Simulation summary

Task: estimate the DFT-LDA result for the (100) orthorhombic barium calcium zirconium oxide BaCaZr₂O₆ surface in Imm2, #44 (11.7 Å thick film) (remark: doubtful: it includes the strain energy of another functional's geometry).
Answer: surface energy 1.3 J/m2

Task: estimate the EAM (force field) result for the (100) monoclinic intermetallic NiCu₆ surface in C2/m, #12 (8.3 Å thick film).
Answer: surface energy 2.2 J/m2

Task: estimate the DFT (PBE) result for the (112̄0) w-indium(III) nitride surface (7.1 Å thick film).
Answer: surface energy 1.3 J/m2

Task: estimate the DFT (PBEsol) result for the (112̄0) rhombohedral InBP₂ surface in R3m, #160 (3.7 Å thick film) (remark: doubtful: it includes the strain energy of another functional's geometry).
Answer: surface energy 0.3 J/m2

Q: What does RPBE give for the (010) monoclinic yttrium tantalate surface in P2₁/c, #14 (9.9 Å thick film) (remark: doubtful: it includes the strain energy of another functional's geometry)?
A: The surface energy is 0.6 J/m2.

Task: estimate the DFT-LDA result for the (101̄0) trigonal B₆N₃AsP₂ surface in P31m, #157 (4.3 Å thick film).
Answer: surface energy 0.7 J/m2

Q: What does PET-MAD-S 1.6 (machine-learned potential) give for the (100) surface of KGaF4 in I-4m2 (11.2 Å film)?
A: The surface energy is 0.1 J/m2.

Q: What does Stillinger-Weber (force field) give for the (112̄0) rhombohedral Hg₅Se₂Te₃ surface in R3m, #160 (9.2 Å thick film)?
A: The surface energy is 0.4 J/m2.